Simulation summary

Q: What does RPBE give for B diffusion along the Σ7(321)[-111] STGB in fcc Rh (remark: the same calculation in r2SCAN missed its lab check)?
A: The segregation energy from its most stable site in bulk Rh (negative if bound) is -0.93 eV.